Computed values

LiTaCoGa (F4̄3m) | PBEsol+DMFT | long-time d-shell moment in the paramagnet (maximum over sites) 0.028 μB | largest equal-time local magnetic moment of any d shell 1.412 μB
CuInTe2 (I-42d), Fe substituting for In, 1 in 8 | PBEsol (remark: doubtful: the moment doesn't fit the electron count, so bands are partly filled on this k-mesh) | total magnetic moment per cell 4.013 μB | largest local spin magnetic moment μ_spin 3.120 μB
In₅Ga₂PSb₆ (R3m) | PBEsol | elastic stiffness c33 89.93 GPa | elastic stiffness c44 20.79 GPa | Voigt-Reuss-Hill Poisson ratio ν_VRH 0.290 | empirical-model Hv 3.459 GPa
InGa₂Se₃ (C2/m) | PET-OMAD-S+D3(BJ) (machine-learned potential) | volume 24.0 Å^3/atom
Pd₄Ni (R3̄m), neutral nickel vacancy, calculated in a cell of 35 atoms | r²SCAN | electronic density of states near the Fermi level (within about 0.4 eV) 1.042 states/eV per atom | spin polarization P close to the Fermi level -33.39 % | total magnetic moment per cell 15.83 μB | largest local spin magnetic moment μ_spin 1.141 μB
Hf₃Rh₂NiGa₃ (P6̄2m) | PBEsol (remark: without LO-TO splitting) | highest Γ-point phonon frequency 226 cm-1
(110) TaRh₂Al surface (P4/mmm), 10.2 Å slab | BEEF-vdW | E_vac − EF 4.81 eV
Mg₂Rh₅CoB₂ (P4/mbm), neutral magnesium vacancy, calculated in a cell of 40 atoms | optPBE-vdW | electronic density of states near the Fermi level (within about 0.4 eV) 0.629 states/eV per atom | spin polarization P close to the Fermi level -31.81 % | total magnetic moment per cell 10.81 μB | largest local spin magnetic moment μ_spin 1.993 μB
(010) Yb₂OS₂ surface (P2₁/c), 13.4 Å slab | GAM (remark: 4f levels left out) | ionization potential (IP) 5.83 eV
Au13Ag3 (Amm2), neutral Au vacancy (site 1 of 7), 32-atom cell, Au-rich | MS0 (remark: doubtful: it includes the strain energy of another functional's geometry) | E_form 0.76 eV
Re₂SSe₂Te (P1̄), chromium on the rhenium site (next to 3 Re, 1 S, 3 Se and 2 Te), 1-in-12 replacement | r2SCAN+D3(BJ) | lattice constant a 6.638 Å | unit cell dimension b 6.728 Å | c-axis lattice parameter 6.796 Å | average distance from the impurity site to the 9 nearest atoms 2.667 Å | change in average atomic volume -0.280 %
CaP₂O₄H₄ (C2/c), chlorine on the oxygen site (2-fold site), 1-in-16 replacement | r2SCAN+D3(BJ) | total magnetic moment per cell 1 μB | largest local spin magnetic moment μ_spin 0.177 μB
ZrTi₄VN₆ (P1) | r2SCAN+SOC | electronic density of states near the Fermi level (within about 0.4 eV) 0.431 states/eV per atom
(110) Ta₂SnO₆ surface (C2/m), 7.1 Å slab | HISS+SOC (remark: doubtful: it includes the strain energy of another functional's geometry) | surface energy 0.52 J m⁻²
Al₃P₂As (P2₁) | HSE06 | calculated largest energy gap near the Fermi level 2.499 eV | calculated energy gap between occupied and unoccupied states 2.499 eV
TaPd₂Cu (I4/mmm) | rev-vdW-DF2 | calculated energy gap 0.00 eV